First-principles data

Calculations on interstitial H near the interface of SiO2 on Si0.75Ge0.25(001) strained to Si (2.0 Å into the amorphous SiO2 from interface 2, bonded to 1 O at charge +1, bonded to 1 H at charge -1) with TASK (remark: one site in one model; the defect moves or rebonds away from this site; its depth differs with its charge; the same calculation in HSE06 missed its lab check) yield a transition level above valence band of Si0.75Ge0.25 (+1/-1) of 0.20 eV.
Calculations on a Si vacancy near the heterointerface of Si0.75Ge0.25 coherently grown on Si(001) (z = 7.6 Å into Si0.75Ge0.25, with z = 0 at interface 1, site surrounded by 1 Ge and 3 Si nearest neighbours) with hybrid DFT (HSE06) (remark: one site in one model; one charge is only metastable; this method missed its lab check) yield a transition level above valence band of Si0.75Ge0.25 (+2/+1) of -0.19 eV, a transition level below conduction band of Si0.75Ge0.25 (+2/+1) of 1.10 eV, a transition level above valence band of Si (+2/+1) of 0.07 eV, a transition level below conduction band of Si (+2/+1) of 1.06 eV, a transition level above valence band of Si0.75Ge0.25 (+1/0) of -0.13 eV and a transition level below conduction band of Si0.75Ge0.25 (+1/0) of 1.05 eV.
With HISS, we obtain for P on Si's site with added H near the interface of HfO2/SiO2 on Si0.75Ge0.25(001) strained to Si (3.1 Å deep in Si0.75Ge0.25, from interface 1 at its top (001) face bordering SiO2) (remark: one site in one model; one charge is only metastable; the passivant doesn't stay bonded at the defect; its depth differs with its charge; the same calculation in HSE06 missed its lab check) a transition level above valence band of Si0.75Ge0.25 (+1/0) of -0.26 eV.